(H3O)Br·H2O (P21/c); r²SCAN+rVV10; hole mass (at 2° from a): 1.0 m_e; hole mass (at 2° from the normal to the ab plane): 12 m_e; hole mass (along b): 25 m_e
C₁₇H₁₃FO₄S (P1̄, no. 2); r²SCAN+rVV10; hole mass (at 4° from a): 4.0 m_e; hole mass (at 10° from [111]): 7.2 m_e
Pt₂IrO₆ (C2/m, no. 12); r²SCAN+rVV10; hole mass (along b): 1.3 m_e; hole mass (at 19° from [101]): 3.0 m_e; hole mass (at 23° from [10−1]): 13 m_e
perovskite samarium scandate; r2SCAN meta-GGA; hole mass (along b): 1.0 m_e; hole mass (along a): 3.4 m_e; hole mass (along c): 3.9 m_e
NaLiB₂N₂H₁₀ (P1̄, no. 2); r2SCAN meta-GGA; hole mass (at 10° from a): 1.9 m_e; hole mass (at 5° from [111]): 5.5 m_e; hole mass (at 19° from [01−1]): 17 m_e
C5H7O2Tl (Iba2); r²SCAN+rVV10; hole mass (along c): 6.1 m_e; hole mass (along a): 7.4 m_e; hole mass (along b): 30 m_e
RbKP₃ (Fmmm, no. 69); r²SCAN+rVV10; hole mass (along b): 0.49 m_e; hole mass (along a): 0.78 m_e; hole mass (along c): 1.5 m_e
K₂PdSb₂ (Cmcm, no. 63); r²SCAN+rVV10; hole mass (along c): 0.67 m_e; hole mass (along b): 8.2 m_e; hole mass (along a): 10 m_e